Calculated properties

At the DD-PBE0 on HSE06 geometries level, a Cr interstitial in germanium (at the measured lattice, charge +1, spin 5/2, about Td symmetry, nucleus: Ge with 4 Ge at 2.43 to 2.44 Å, 5.01 Å from the atom with the most spin, mean of 4 alike) (remark: the isotropic part lacks core polarization) shows an a_iso(⁷³Ge) of -2.55 MHz and a uniaxial part (A∥ − A_iso)/2 of the Ge-73 hyperfine tensor of -0.05 MHz.